Simulation summary

Calculations on an isolated pair of neutral Se and Sn atoms (lowest electronic state found, spin-unrestricted) with scalar-relativistic ωB97M-V (remark: unlike r2SCAN's) yield a net number of unpaired electrons at 0.3 Å of 0.00, a net number of unpaired electrons at 0.5 Å of 2 and a net number of unpaired electrons at 0.6 Å of 0.00.